With LAK ΔSCF on r2SCAN geometries, we obtain for an In atom (neighbours O at 2.05, 2.06, 2.25 and 2.47 Å; H at 1.79 Å; nearest metal In at 3.05 Å; 1.79 Å from the defect) at an O vacancy holding two H (charge 0; as two H on metals; the missing O was bonded to 4 In; nearest metals In at 1.9 Å, In at 2.4 Å, In at 2.6 Å, In at 3.5 Å and In at 3.6 Å) in amorphous In-Ga-Zn oxide (In:Ga:Zn = 2:1:1) (remark: not checked against measurements; a learned potential made the glass; includes a lasting rearrangement of the glass) an In 3d XPS binding energy shift vs. the mean over In atoms in the defect-free film of 0.64 eV.
With r2SCAN ΔSCF, we obtain for an In atom (with a share of the trapped electrons; neighbours O at 2.07, 2.16, 2.19 and 2.23 Å; nearest metal In at 2.94 Å; 2.0 Å from the defect) at an O vacancy (charge 0; the missing O was bonded to 3 In; nearest metals In at 1.6 Å, In at 2.0 Å, In at 2.2 Å, Ga at 3.0 Å and Zn at 3.2 Å) in a-InGaZnO (In:Ga:Zn = 4:2:3) (remark: not checked against measurements; a learned potential made the glass) an In 3d XPS binding energy shift vs. the mean over In atoms in the defect-free film of -0.16 eV.
Calculations on the nearest metal to an H on metal at an O vacancy holding one H (charge +1) in amorphous ternary oxide containing indium and zinc in a mole ratio of 5 to 1 with LAK ΔSCF on r2SCAN geometries (remark: not checked against measurements; a learned potential made the glass; without the cell's charged background, about 0.2 eV higher per unit of positive charge) yield an In 3d ⟨ΔE_b⟩ over 4 In sites (zero at the mean In binding energy of the film without defects) of 0.23 eV, an In 3d binding energy minus its mean value in the defect-free film (minimum over 4 In sites) of -0.28 eV and an In 3d binding energy minus its mean over In atoms in the defect-free film, highest of 4 sites where the atom in question is In of 0.43 eV.
Calculations on an In atom (with a share of the trapped electrons; neighbours O at 2.06 and 2.14 Å; nearest metal Zn at 2.56 Å; 2.48 Å from the defect) at an O vacancy holding one H (charge -1; as H on metal; the missing O was bonded to 2 In and 1 Ga; nearest metals Ga at 2.0 Å, In at 2.6 Å, In at 2.9 Å, Ga at 2.9 Å and Zn at 3.3 Å) in a-InGaZnO4 at a low density of 5.53 g/cm³ with r2SCAN ΔSCF (remark: not checked against measurements; a learned potential made the glass; metals trap two of the electrons, and in HSE06 such forms are almost never as stable as charge +1; without the cell's charged background, about 0.2 eV higher per unit of positive charge) yield an In 3d XPS binding energy shift vs. the mean over In atoms in the defect-free film of -0.27 eV.
With r2SCAN ΔSCF, we obtain for an In atom (with a share of the trapped electrons; neighbours O at 2.07, 2.15, 2.41 and 2.58 Å; nearest metal Ga at 2.64 Å; 1.35 Å from the defect) at an O vacancy (charge 0; the missing O was bonded to 3 In and 1 Ga; nearest metals In at 1.3 Å, Ga at 2.0 Å, In at 2.4 Å, In at 2.5 Å and Zn at 3.1 Å) in amorphous In-Ga-Zn oxide (In:Ga:Zn = 1:2:1) (remark: not checked against measurements; a learned potential made the glass) an In 3d XPS binding energy shift vs. the mean over In atoms in the defect-free film of 0.14 eV.
Calculations on an In atom (with a share of the trapped electrons; neighbours O at 2.13, 2.19, 2.21 and 2.34 Å; nearest metal Ga at 2.72 Å; 2.93 Å from the defect) at interstitial H (charge -1; as a hydroxyl; nearest metals Zn at 2.4 Å, In at 2.5 Å, In at 2.5 Å, In at 2.6 Å and In at 2.9 Å) in a-InGaZnO (In:Ga:Zn = 2:3:1) with r2SCAN ΔSCF (remark: not checked against measurements; a learned potential made the glass; metals trap two of the electrons, and in HSE06 such forms are almost never as stable as charge +1; includes a lasting rearrangement of the glass; without the cell's charged background, about 0.2 eV higher per unit of positive charge) yield an In 3d XPS binding energy shift vs. the mean over In atoms in the defect-free film of -0.35 eV.
With LAK ΔSCF on r2SCAN geometries, we obtain for an In atom (with a share of the trapped electrons; neighbours O at 2.13, 2.25, 2.43 and 2.45 Å; nearest metal Zn at 2.62 Å; 3.02 Å from the defect) at interstitial H (charge -1; as a hydroxyl; nearest metals Ga at 2.4 Å, Zn at 2.5 Å, Zn at 2.5 Å, Ga at 2.8 Å and In at 3.0 Å) in a-InGaZnO (In:Ga:Zn = 1:4:1) (remark: not checked against measurements; a learned potential made the glass; it may ionize in a larger cell; metals trap two of the electrons, and in HSE06 such forms are almost never as stable as charge +1; without the cell's charged background, about 0.2 eV higher per unit of positive charge) an In 3d XPS binding energy shift vs. the mean over In atoms in the defect-free film of -0.86 eV.
With r2SCAN ΔSCF, we obtain for an In atom (neighbours O at 2.08, 2.13, 2.13 and 2.13 Å; H at 1.83 Å; nearest metal In at 3.07 Å; 1.83 Å from the defect) at an O vacancy holding one H (charge +1; as H on metal; the missing O was bonded to 3 In; nearest metals In at 2.0 Å, In at 2.3 Å, In at 2.4 Å, In at 3.1 Å and In at 3.6 Å) in a-InGaZnO (In:Ga:Zn = 10:1:1) (remark: not checked against measurements; a learned potential made the glass; without the cell's charged background, about 0.2 eV higher per unit of positive charge) an In 3d XPS binding energy shift vs. the mean over In atoms in the defect-free film of 0.14 eV.
Calculations on an In atom (neighbours O at 2.11, 2.21, 2.22, 2.23, 2.45 and 2.51 Å; H at 1.92 Å; nearest metal In at 3.33 Å; 1.92 Å from the defect) at an O vacancy holding one H (charge -1; as H on metal; the missing O was bonded to 3 In; nearest metals In at 1.8 Å, In at 1.9 Å, In at 2.2 Å, In at 3.5 Å and In at 3.5 Å) in amorphous In2O3 with LAK ΔSCF on r2SCAN geometries (remark: not checked against measurements; a learned potential made the glass; it may ionize in a larger cell; metals trap two of the electrons, and in HSE06 such forms are almost never as stable as charge +1; without the cell's charged background, about 0.2 eV higher per unit of positive charge) yield an In 3d XPS binding energy shift vs. the mean over In atoms in the defect-free film of -0.02 eV.
Calculations on an In atom (neighbours O at 2.08, 2.12, 2.14, 2.21 and 2.28 Å; nearest metal Zn at 3.05 Å; 3.85 Å from the defect) at interstitial H (charge +1; as a hydroxyl; nearest metals Ga at 2.3 Å, Zn at 2.4 Å, Ga at 2.5 Å, Ga at 2.9 Å and In at 3.3 Å) in a-InGaZnO (In:Ga:Zn = 2:1:2) with HSE06 ΔSCF on r2SCAN geometries (remark: not checked against measurements; a learned potential made the glass; includes a lasting rearrangement of the glass; without the cell's charged background, about 0.2 eV higher per unit of positive charge) yield an In 3d XPS binding energy shift vs. the mean over In atoms in the defect-free film of 0.25 eV.
With HSE06 ΔSCF, we obtain for an In atom (bonded to 6 O at 2.13 to 2.30 Å; 1.2 Å into the amorphous InGa3Zn2O8 from the interface) in a stack of amorphous Al2O3 on amorphous InGa3Zn2O8 (remark: atoms' shifts narrowly missed their lab check; one small model of the interface) a ΔBE(In 3d) vs. the amorphous InGa3Zn2O8 interior mean of -0.17 eV.
Calculations on an In atom (with a share of the trapped electrons; neighbours O at 2.21, 2.28 and 2.37 Å; nearest metal Zn at 3.04 Å; 4.13 Å from the defect) at interstitial H (charge -1; as a hydroxyl; nearest metals Ga at 2.4 Å, Zn at 2.6 Å, In at 3.0 Å, Ga at 3.1 Å and Zn at 3.3 Å) in a-InGaZnO (In:Ga:Zn = 1:3:2) with HSE06 ΔSCF on r2SCAN geometries (remark: not checked against measurements; a learned potential made the glass; metals trap two of the electrons, and in HSE06 such forms are almost never as stable as charge +1; includes a lasting rearrangement of the glass; without the cell's charged background, about 0.2 eV higher per unit of positive charge) yield an In 3d XPS binding energy shift vs. the mean over In atoms in the defect-free film of -0.42 eV.
Calculations on an In atom (bonded to 3 As at 2.68 to 2.75 Å and 1 In at 3.07 Å; 2.1 Å from the defect's centre; 6.8 Å into the In0.5Ga0.5As from the interface) at an As vacancy (charge +1; 7.9 Å into the In0.5Ga0.5As from the interface) in a stack of Al2O3 on cation-terminated In0.5Ga0.5As(001) with HSE06 ΔSCF (remark: atoms' shifts narrowly missed their lab check; one small model of the interface; the alloy is an ordered stand-in) yield an In 3d BE shift vs. the same atom without the defect of 0.20 eV.
With LAK ΔSCF on r2SCAN geometries, we obtain for an In atom (neighbours O at 2.06, 2.16, 2.27 and 2.36 Å; H at 1.83 and 2.04 Å; nearest metal Zn at 3.38 Å; 1.83 Å from the defect) at an O vacancy holding two H (charge 0; as two H on metals; the missing O was bonded to 4 In; nearest metals In at 2.1 Å, In at 2.1 Å, In at 2.3 Å, In at 2.5 Å and In at 3.5 Å) in amorphous ternary oxide containing indium and zinc in a mole ratio of 1 to 1 (remark: not checked against measurements; a learned potential made the glass; includes a lasting rearrangement of the glass) an In 3d XPS binding energy shift vs. the mean over In atoms in the defect-free film of -0.03 eV.
Calculations on an In atom (neighbours O at 2.17, 2.24, 2.27, 2.31 and 2.37 Å; H at 1.76 Å; nearest metal In at 3.33 Å; 1.76 Å from the defect) at an O vacancy holding two H (charge 0; as two H on metals; the missing O was bonded to 2 In and 2 Zn; nearest metals Zn at 1.8 Å, In at 2.2 Å, In at 2.4 Å, Zn at 3.0 Å and Ga at 3.4 Å) in a-InGaZnO (In:Ga:Zn = 1:1:2) with LAK ΔSCF on r2SCAN geometries (remark: not checked against measurements; a learned potential made the glass) yield an In 3d XPS binding energy shift vs. the mean over In atoms in the defect-free film of 0.15 eV.
With r2SCAN ΔSCF, we obtain for an In atom (with a share of the trapped electrons; neighbours O at 2.07, 2.10 and 2.19 Å; nearest metal In at 2.98 Å; 1.69 Å from the defect) at an O vacancy (charge 0; the missing O was bonded to 4 In; nearest metals In at 1.7 Å, In at 1.9 Å, In at 2.4 Å, In at 2.7 Å and In at 3.5 Å) in amorphous In-Ga-Zn oxide (In:Ga:Zn = 4:1:1) (remark: not checked against measurements; a learned potential made the glass) an In 3d XPS binding energy shift vs. the mean over In atoms in the defect-free film of 0.03 eV.
Calculations on an In atom (bonded to 5 O at 2.00 to 2.34 Å; 3.4 Å from the defect's centre; 0.6 Å into the amorphous SiO2 from the interface) at an O vacancy (charge +2; 1.3 Å into the amorphous InGaZnO4 from the interface) in a stack of amorphous SiO2 on amorphous InGaZnO4 with PBEsol ΔSCF on HSE06 geometries (remark: atoms' shifts narrowly missed their lab check; one small model of the interface; includes a wider rearrangement of the stack; atoms move off their sites; not converged with the cell's size) yield an In 3d BE shift vs. the same atom without the defect of 1.24 eV and an In 3d ΔBE, initial-state part (with defect minus without, same atom) of 1.28 eV.
Calculations on an In atom (neighbours O at 2.16, 2.18, 2.21, 2.26, 2.35 and 2.39 Å; nearest metal Ga at 3.12 Å; 2.72 Å from the defect) at interstitial H (charge +1; as a hydroxyl; nearest metals Zn at 2.5 Å, Zn at 2.5 Å, In at 2.6 Å, Zn at 2.7 Å and In at 2.7 Å) in a-InGaZnO (In:Ga:Zn = 1:1:4) with r2SCAN ΔSCF (remark: not checked against measurements; a learned potential made the glass; includes a lasting rearrangement of the glass; without the cell's charged background, about 0.2 eV higher per unit of positive charge) yield an In 3d XPS binding energy shift vs. the mean over In atoms in the defect-free film of 0.67 eV.
Calculations on an In atom (neighbours O at 2.08, 2.09, 2.13, 2.18 and 2.20 Å; nearest metal Ga at 2.88 Å; 2.38 Å from the defect) at an O vacancy (charge +2; the missing O was bonded to 1 In and 2 Ga; nearest metals Ga at 2.0 Å, In at 2.4 Å, Ga at 2.5 Å, Ga at 3.4 Å and Ga at 3.7 Å) in amorphous ternary oxide containing indium and gallium in a mole ratio of 1 to 5 with r2SCAN ΔSCF (remark: not checked against measurements; a learned potential made the glass; the structure isn't a minimum in HSE06; includes a lasting rearrangement of the glass; without the cell's charged background, about 0.2 eV higher per unit of positive charge) yield an In 3d XPS binding energy shift vs. the mean over In atoms in the defect-free film of 0.63 eV.
Calculations on an In atom (with a share of the trapped electrons; neighbours O at 2.16, 2.17, 2.26 and 2.27 Å; nearest metal In at 2.79 Å; 3.98 Å from the defect) at interstitial H (charge -1; as a hydroxyl; nearest metals Zn at 2.4 Å, Zn at 2.5 Å, In at 2.8 Å, In at 2.9 Å and In at 2.9 Å) in a-InGaZnO (In:Ga:Zn = 2:2:1) with r2SCAN ΔSCF (remark: not checked against measurements; a learned potential made the glass; metals trap two of the electrons, and in HSE06 such forms are almost never as stable as charge +1; includes a lasting rearrangement of the glass; without the cell's charged background, about 0.2 eV higher per unit of positive charge) yield an In 3d XPS binding energy shift vs. the mean over In atoms in the defect-free film of -0.42 eV.
With LAK ΔSCF on r2SCAN geometries, we obtain for an In atom (neighbours O at 2.17, 2.20, 2.24, 2.26, 2.27 and 2.33 Å; nearest metal Ga at 2.94 Å; 1.98 Å from the defect) at an O vacancy (charge +2; the missing O was bonded to 4 In; nearest metals In at 2.0 Å, In at 2.2 Å, In at 2.3 Å, In at 3.0 Å and Ga at 3.2 Å) in amorphous ternary oxide containing indium and gallium in a mole ratio of 3 to 1 (remark: not checked against measurements; a learned potential made the glass; without the cell's charged background, about 0.2 eV higher per unit of positive charge) an In 3d XPS binding energy shift vs. the mean over In atoms in the defect-free film of 0.78 eV.
With HSE06 ΔSCF, we obtain for an In atom (bonded to 3 O at 2.11 to 2.24 Å and 1 Zn at 2.76 Å; 1.6 Å from the defect's centre; 1.4 Å into the amorphous InGa3Zn2O8 from the interface) at an O vacancy (charge 0; 2.5 Å into the amorphous InGa3Zn2O8 from the interface) in a stack of amorphous HfO2/amorphous InGa3Zn2O8 heterostructure (remark: atoms' shifts narrowly missed their lab check; one small model of the interface) an In 3d core-electron binding energy shift (ΔCEBE), zeroed at the interior average of the amorphous InGa3Zn2O8 film without the defect of -0.18 eV.
With HSE06 ΔSCF, we obtain for an In atom (bonded to 4 As at 2.62 Å; 2.2 Å into the In0.5Ga0.5As from the interface) in a stack of fully strained In0.5Al0.5As epilayer on In0.5Ga0.5As(001) (remark: atoms' shifts narrowly missed their lab check; one small model of the interface; the alloy is an ordered stand-in) an In 3d chemical shift from the average binding energy in the bulk-like region of the In0.5Ga0.5As of 0.02 eV.
With HSE06 ΔSCF on r2SCAN geometries, we obtain for an In atom (with a share of the trapped electrons; neighbours O at 2.11, 2.16, 2.20 and 2.42 Å; nearest metal In at 2.92 Å; 1.77 Å from the defect) at an O vacancy (charge 0; the missing O was bonded to 3 In and 1 Zn; nearest metals In at 1.7 Å, In at 1.8 Å, In at 2.7 Å, Zn at 2.7 Å and In at 3.6 Å) in a-InGaZnO (In:Ga:Zn = 5:1:3) (remark: not checked against measurements; a learned potential made the glass) an In 3d XPS binding energy shift vs. the mean over In atoms in the defect-free film of -0.20 eV.
Calculations on an In atom (with a share of the trapped electrons; neighbours O at 2.18, 2.18, 2.18 and 2.21 Å; nearest metal In at 2.82 Å; 1.88 Å from the defect) at an O vacancy holding one H (charge -1; as H on metal; the missing O was bonded to 2 In and 1 Ga; nearest metals In at 1.4 Å, In at 1.9 Å, Ga at 2.2 Å, In at 3.4 Å and In at 3.4 Å) in amorphous ternary oxide containing indium and gallium in a mole ratio of 2 to 1 with r2SCAN ΔSCF (remark: not checked against measurements; a learned potential made the glass; metals trap two of the electrons, and in HSE06 such forms are almost never as stable as charge +1; without the cell's charged background, about 0.2 eV higher per unit of positive charge) yield an In 3d XPS binding energy shift vs. the mean over In atoms in the defect-free film of -0.23 eV.
Calculations on an In atom (with a share of the trapped electrons; neighbours O at 2.15, 2.16, 2.20, 2.22 and 2.35 Å; nearest metal Ga at 2.96 Å; 1.93 Å from the defect) at an O vacancy (charge 0; the missing O was bonded to 2 In and 1 Ga; nearest metals Ga at 1.6 Å, In at 1.9 Å, In at 2.6 Å, In at 3.5 Å and In at 3.7 Å) in a-InGaZnO (In:Ga:Zn = 3:1:1) with HSE06 ΔSCF on r2SCAN geometries (remark: not checked against measurements; a learned potential made the glass; it may ionize in a larger cell) yield an In 3d XPS binding energy shift vs. the mean over In atoms in the defect-free film of -0.71 eV.
Calculations on an In atom (with a share of the trapped electrons; neighbours O at 2.05, 2.14, 2.15 and 2.37 Å; nearest metal In at 2.82 Å; 5.1 Å from the defect) at interstitial H (charge -1; as a hydroxyl; nearest metals Zn at 2.3 Å, In at 2.4 Å, In at 2.7 Å, In at 2.8 Å and In at 3.0 Å) in a-InGaZnO (In:Ga:Zn = 3:1:2) with LAK ΔSCF on r2SCAN geometries (remark: not checked against measurements; a learned potential made the glass; metals trap two of the electrons, and in HSE06 such forms are almost never as stable as charge +1; includes a lasting rearrangement of the glass; without the cell's charged background, about 0.2 eV higher per unit of positive charge) yield an In 3d XPS binding energy shift vs. the mean over In atoms in the defect-free film of -0.38 eV.
With r2SCAN ΔSCF, we obtain for an In atom (with a share of the trapped electrons; neighbours O at 2.10, 2.27, 2.30, 2.39 and 2.47 Å; nearest metal In at 2.89 Å; 2.82 Å from the defect) at interstitial H (charge -1; as a hydroxyl; nearest metals Ga at 2.3 Å, Zn at 2.5 Å, Ga at 2.6 Å, In at 2.8 Å and In at 2.8 Å) in amorphous In-Ga-Zn oxide (In:Ga:Zn = 3:2:1) (remark: not checked against measurements; a learned potential made the glass; metals trap two of the electrons, and in HSE06 such forms are almost never as stable as charge +1; includes a lasting rearrangement of the glass; without the cell's charged background, about 0.2 eV higher per unit of positive charge) an In 3d XPS binding energy shift vs. the mean over In atoms in the defect-free film of -0.15 eV.
With r2SCAN ΔSCF, we obtain for a metal with a share of the trapped electrons at an O vacancy (charge 0) in a-InGaZnO (In:Ga:Zn = 5:1:6) (remark: not checked against measurements; a learned potential made the glass; some sites may ionize in a larger cell; some sites include a lasting rearrangement of the glass) an In 3d binding energy minus its mean over In atoms in the defect-free film, highest of 15 sites where the atom in question is In of 0.16 eV, a 1σ scatter in ΔE_B(In 3d) over 15 sites where the atom is In of 0.26 eV, an In 3d XPS binding-energy shift from the element's average in the defect-free film (mean over the 8 sites 3-fold coordinated by O) of -0.27 eV and an In 3d XPS binding-energy shift from the element's average in the defect-free film (mean over the 6 sites 4-fold coordinated by O) of -0.33 eV.